We ran r2SCAN meta-GGA on FeP4 (C2221) and found that its electron Fröhlich coupling constant is 0.188, its electron polaron stabilization energy is 9.3 meV, its effective mass of the electron polaron is 0.66 m0 and its mean LO phonon frequency ωLO is 49 meV.
We ran HSE06 with spin–orbit coupling on n-type carriers in K₂S₃ (potassium sulfide) (Cmc2₁, orthorhombic) and found that its Seebeck coefficient at 900 K and a carrier concentration of 1e+18 cm⁻³ is -635 uV/K, its Seebeck coefficient at 900 K and a carrier concentration of 1e+19 cm⁻³ is -437 uV/K, its Seebeck coefficient at 900 K and a carrier concentration of 1e+20 cm⁻³ is -244 uV/K and its Seebeck coefficient at 900 K and a carrier concentration of 1e+21 cm⁻³ is -78 uV/K.
When Ga₂S₃ (gallium sulfide) (Cm, monoclinic) (at 300 K) is calculated with r²SCAN+rVV10, the median heat-carrier MFP is 59 nm, the median group velocity of heat-carrying phonons is 2.2 km/s and the median lifetime of heat-carrying phonons is 24 ps.
We ran HSE06 with spin–orbit coupling on n-type carriers in Ba₂MgP₂ (barium magnesium phosphide) (Cmc2₁, orthorhombic) and found that its peak thermoelectric power factor per relaxation time at 300 K for a thermopower magnitude of 100 μV/K or more is 3.6 ×10¹⁰ W/(m K² s), its peak thermoelectric power factor per relaxation time at 600 K for a thermopower magnitude of 100 μV/K or more is 11 ×10¹⁰ W/(m K² s) and its peak thermoelectric power factor per relaxation time at 900 K for a thermopower magnitude of 100 μV/K or more is 31 ×10¹⁰ W/(m K² s).